Q: What does DFT (PBE) give for an ultrathin sheet of Sn₂TiZrS₈?
A: The ionization potential is 6.5 eV.

Q: What does DFT (PBEsol) give for an ultrathin sheet of indium(II) selenide?
A: The ionization potential is 6.1 eV.

Q: What does DFT (PBEsol) give for an ultrathin sheet of tin(II) sulfate?
A: The ionization potential is 8.0 eV.

Task: estimate the HSE06@PBE result for an ultrathin sheet of BiSbS₃.
Answer: ionization potential 6.1 eV

Task: estimate the PW91 result for an ultrathin sheet of Nb₂GaInS₄Se₄ (remark: doubtful).
Answer: ionization potential 5.6 eV

Task: estimate the DFT (PBEsol) result for an ultrathin sheet of GeSb₂SeTe₃ (remark: doubtful).
Answer: ionization potential 5.8 eV

Task: estimate the r2SCAN meta-GGA result for an ultrathin sheet of CrTiCl₆.
Answer: ionization potential 5.6 eV

Q: What does PBE+D3(BJ) give for an ultrathin sheet of Na₂H₆SnO₆?
A: The ionization potential is 6.0 eV.

Task: estimate the r2SCAN meta-GGA result for an ultrathin sheet of zirconium(II) bromide (on the lattice of ZrI2).
Answer: ionization potential 4.4 eV

Task: estimate the DFT (PBEsol) result for an ultrathin sheet of tin(II) oxide (+2% biaxial strain in its plane).
Answer: ionization potential 5.4 eV

Q: What does HSE06@PBE give for an ultrathin sheet of ordered Hf₀.₅Zr₀.₅Se₂ (+2% biaxial strain in its plane)?
A: The ionization potential is 6.1 eV.

Q: What does DFT (PBE) give for an ultrathin sheet of digallium trisulfide (remark: doubtful)?
A: The ionization potential is 6.5 eV.